{"formula": "CsGeAs", "sg": "P3m1", "xc": "DFT-HSE06", "calculated minimum direct band gap [eV]": 0.666}
{"formula": "spinel CdAl2O4", "case": "+4.5% [110]/[001] shear strain", "xc": "DFT (LDA)", "average ε_∞": 3.731, "orientationally averaged refractive index in the long-wavelength limit": 1.932}
{"formula": "ordered Hg0.25Zn0.75S0.25Te0.75", "sg": "R3m", "xc": "MACE-MPA-0 (machine-learned potential)", "lowest zone-centre optic mode frequency (negative when imaginary) [cm^-1]": 23.61}
{"formula": "SrAgAl2Si", "sg": "Imm2", "xc": "SG4", "DOS near E_F (about ±0.4 eV) [states/eV per atom]": 0.227}